First-principles data

amorphous SiO2 with 4.1 OH per nm², gain peak (mostly the symmetric C-H stretch of CH3 bonded to N) in the infrared difference spectrum (after less before, reacting groups only, field normal to the surface, 20 cm-1 line width) of the step O-H* + (O)2Hf(NEtMe)2* → (O)3Hf(NEtMe)* + HNEtMe (earlier: Hf(NEtMe)4 binds at O-H and loses NEtMe as HNEtMe, then the grafted group loses NEtMe as HNEtMe to another O-H), 1.5 nm² cell; r2SCAN+rVV10 (remark: not checked against measurements; one small patch, and a learned potential made the glass; the product may have lower forms); infrared intensity gained (per cell, as that of one line of the same height): 36 km/mol